Computed values

A Ga atom (neighbours O at 1.81, 1.85 and 1.88 Å; H at 1.60 Å; nearest metal Ga at 2.90 Å; 1.6 Å from the defect) at an O vacancy holding one H (charge +1; as H on metal; the missing O was bonded to 1 In, 2 Ga and 1 Zn; nearest metals Ga at 1.8 Å, Zn at 2.1 Å, In at 2.3 Å, Ga at 2.3 Å and Ga at 3.4 Å) in a-InGaZnO4 was studied in LAK ΔSCF on r2SCAN geometries (remark: not checked against measurements; a learned potential made the glass; without the cell's charged background, about 0.2 eV higher per unit of positive charge), where its XPS chemical shift ΔE_b of the Ga 2p level relative to its mean in the defect-free film equals -0.21 eV.
The recoil ejection of H from the surface of α-cristobalite SiO2(101) with 4.9 Si-CH3 per nm² (kick along the outward normal to the H atom, which has 1 H-C bond to the surface and is outermost, 1.63 nm² cell at 0 K) was studied in PBEsol on r2SCAN geometries (remark: not checked against measurements), where its energy required to fully detach neutral H without re-optimisation of any atomic positions equals 5.10 eV.